DFT results

Calculations on Nb<sub>2</sub>IrPd (space group P4/mmm, tetragonal) with r2SCAN yield an average Bader charge of Nb of 1.06 e, an average Bader charge of Ir of -1.21 e and an average Bader charge of Pd of -0.91 e.
With r2SCAN, we obtain for Sc5Cu2Ga5 (space group C2/m) an average Bader charge of Sc of 1.47 e, an average Bader charge of Cu of -0.81 e and an average Bader charge of Ga of -1.14 e.
With r2SCAN+U, we obtain for Li<sub>7</sub>NpO<sub>6</sub> (space group R3, rhombohedral) an average Bader charge of Li of 0.88 e, an average Bader charge of Np of 2.60 e and an average Bader charge of O of -1.46 e.
With r2SCAN+rVV10, we obtain for TlYSnBr6 (space group P-31c) an average Bader charge of Tl of 0.73 e, an average Bader charge of Y of 2.08 e, an average Bader charge of Sn of 1.22 e and an average Bader charge of Br of -0.67 e.
Calculations on C<sub>14</sub>H<sub>13</sub>CuN<sub>3</sub>OS (space group P-1, triclinic) with r2SCAN+rVV10 yield an average Bader charge of N of -1.28 e, an average Bader charge of H of 0.10 e, an average Bader charge of Cu of 1.14 e, an average Bader charge of C of 0.17 e, an average Bader charge of O of -1.20 e and an average Bader charge of S of 0.21 e.
With r2SCAN+rVV10, we obtain for K<sub>4</sub>PdAs<sub>2</sub>S<sub>8</sub> (space group P-1, triclinic) an average Bader charge of K of 0.83 e, an average Bader charge of Pd of 0.36 e, an average Bader charge of As of 1.17 e and an average Bader charge of S of -0.76 e.
Calculations on MnTa<sub>2</sub>S<sub>6</sub> (space group P-1, triclinic) with r2SCAN+rVV10 yield an average Bader charge of Mn of 1.28 e, an average Bader charge of Ta of 2.17 e and an average Bader charge of S of -0.94 e.
Calculations on Au<sub>5</sub>In<sub>2</sub>Sb<sub>2</sub> (space group P-1, triclinic) with r2SCAN yield an average Bader charge of Au of -0.53 e, an average Bader charge of In of 0.81 e and an average Bader charge of Sb of 0.52 e.
With r2SCAN+rVV10, we obtain for Mg<sub>3</sub>SnSe<sub>4</sub> (space group I-42m, tetragonal) an average Bader charge of Mg of 1.65 e, an average Bader charge of Sn of 0.91 e and an average Bader charge of Se of -1.46 e.
With r2SCAN, we obtain for LiTlUS<sub>3</sub> (space group Cmcm, orthorhombic) an average Bader charge of Li of 0.87 e, an average Bader charge of Tl of 0.66 e, an average Bader charge of U of 2.11 e and an average Bader charge of S of -1.22 e.
With r2SCAN, we obtain for NiAu6Zn5 (space group Immm) an average Bader charge of Ni of 0.28 e, an average Bader charge of Au of -0.58 e and an average Bader charge of Zn of 0.64 e.
With r2SCAN, we obtain for Tb<sub>2</sub>RhSi<sub>3</sub> (space group P6<sub>3</sub>/mmc, hexagonal) an average Bader charge of Tb of 1.61 e, an average Bader charge of Rh of -1.43 e and an average Bader charge of Si of -0.60 e.
With r2SCAN, we obtain for Y<sub>2</sub>Pd<sub>4</sub>ZnGe<sub>3</sub> (space group P-4m2, tetragonal) an average Bader charge of Y of 1.80 e, an average Bader charge of Pd of -0.86 e, an average Bader charge of Zn of 0.21 e and an average Bader charge of Ge of -0.13 e.
With r2SCAN+rVV10, we obtain for Ba2S3 (space group I41md) an average Bader charge of Ba of 1.46 e and an average Bader charge of S of -0.97 e.
With r2SCAN+rVV10, we obtain for C9H11FN6O2 (space group P-1) an average Bader charge of C of 0.87 e, an average Bader charge of H of 0.31 e, an average Bader charge of O of -1.27 e, an average Bader charge of N of -1.34 e and an average Bader charge of F of -0.69 e.
With r2SCAN+rVV10, we obtain for La<sub>6</sub>As<sub>3</sub>SeS<sub>2</sub> (space group C2/m, monoclinic) an average Bader charge of La of 1.63 e, an average Bader charge of As of -1.77 e, an average Bader charge of Se of -1.44 e and an average Bader charge of S of -1.51 e.
Calculations on Sc<sub>4</sub>PSe<sub>3</sub> (space group I4/mmm, tetragonal) with r2SCAN yield an average Bader charge of Sc of 1.62 e, an average Bader charge of P of -1.98 e and an average Bader charge of Se of -1.50 e.
Calculations on Fe<sub>6</sub>BP (space group C2, monoclinic) with r2SCAN yield an average Bader charge of Fe of 0.30 e, an average Bader charge of B of -0.81 e and an average Bader charge of P of -1.01 e.
Calculations on Cs<sub>3</sub>Hg<sub>2</sub>Br<sub>5</sub>Cl<sub>2</sub> (space group I4/mmm, tetragonal) with r2SCAN+rVV10 yield an average Bader charge of Cs of 0.87 e, an average Bader charge of Hg of 0.80 e, an average Bader charge of Br of -0.56 e and an average Bader charge of Cl of -0.69 e.
With r2SCAN+U+rVV10, we obtain for Rb<sub>2</sub>KMn<sub>3</sub>Br<sub>9</sub> (space group R-3m, rhombohedral) an average Bader charge of Rb of 0.88 e, an average Bader charge of K of 0.90 e, an average Bader charge of Mn of 1.34 e and an average Bader charge of Br of -0.74 e.
With r2SCAN, we obtain for Sr<sub>2</sub>Cu<sub>2</sub>AsP (space group P-6m2, hexagonal) an average Bader charge of Sr of 1.42 e, an average Bader charge of Cu of -0.10 e, an average Bader charge of As of -1.27 e and an average Bader charge of P of -1.38 e.
With r2SCAN, we obtain for SrPd3In2 (space group P6/mmm) an average Bader charge of Sr of 1.41 e, an average Bader charge of Pd of -0.68 e and an average Bader charge of In of 0.31 e.
With r2SCAN, we obtain for Ag5In2F12 (space group C2/m) an average Bader charge of Ag of 0.87 e, an average Bader charge of In of 2.19 e and an average Bader charge of F of -0.73 e.
With r2SCAN, we obtain for Na2Cu2ZrS4 (space group C2/m) an average Bader charge of Na of 0.87 e, an average Bader charge of Cu of 0.44 e, an average Bader charge of Zr of 2.14 e and an average Bader charge of S of -1.19 e.